compound; space group; method; incompressibility [GPa]
La3Fe2Cu2Si4; Immm, orthorhombic; r2SCAN meta-GGA; 93
Cs2NpO4; I4/mmm, tetragonal; r2SCAN meta-GGA; 45
La4Sn3; I-43d, cubic; r2SCAN meta-GGA; 48
K3NiO2; P42/mnm; r2SCAN meta-GGA; 34
ScWFe; Imma, orthorhombic; r2SCAN meta-GGA; 142
Ca2Pt2InGa3; Cm; r2SCAN meta-GGA; 72
DyAu2In; Fm-3m; r2SCAN meta-GGA; 104
Ta3Nb2Al; Cmmm; r2SCAN meta-GGA; 181
InPO4·H2O; P-1; r2SCAN meta-GGA; 65
Ag4AuAl; Cmmm; r2SCAN meta-GGA; 116
Ca2Zn7Ga; P-4m2, tetragonal; r2SCAN meta-GGA; 62
Ba2Pt2Ga; C2/c, monoclinic; r2SCAN meta-GGA; 61
Mg4Pd2Au3; C2/m, monoclinic; r2SCAN meta-GGA; 106
Ba3Zn8Ga3; C2/m, monoclinic; r2SCAN meta-GGA; 46
SmMgTl; P-62m; r2SCAN meta-GGA; 58
CoAsTe; Pmn21; r2SCAN meta-GGA; 114